First-principles data

crystal & space group & case & method & remark & result \\
\hline
VRh3Ga2 & P4/mmm & In substituting for Ga, 1 in 8 & LDA & doubtful: it includes the strain energy of another functional's geometry & substitution energy 1.0 eV \\
NdRh2P2 & P4/nmm & - & HSE06 & - & calculated band gap Eg 0.0 eV \\
Y3PtIn3Sn2 & - & (10-10) film, about 13 Å thick (on the ordered crystal's own axes) & HSE06 & - & density of states N(E) averaged over approximately EF ± 0.2 eV 0.269 states/eV per atom \\
La4Rh4InGa & C2/m & - & r2SCAN & doubtful: the cell and its end members may not have kept one structure & E_mix (ref. La2Rh2Ga and La2Rh2In, both Cmce) -1.276 meV per atom \\
Sr2InSn & Fm-3m & - & r2SCAN & - & lattice parameter along the a axis 8.100 Å; D_calc 5.109 g/cc; mean NN distance 3.507 Å; shortest interatomic distance 3.507 Å \\
Sc4SiTe3 & I4/mmm & - & r2SCAN & - & cell volume per atom 24 A^3/atom \\
Hf3NbCN2 (010) & Imm2 & thickness t = 11.3 Å & GAM & - & density of states N(E) averaged over approximately EF ± 0.2 eV 0.485 states/eV per atom \\
Ir2Sn3 & C2/c & - & PET-OMAD-S (machine-learned potential) & - & bulk modulus 118 GPa \\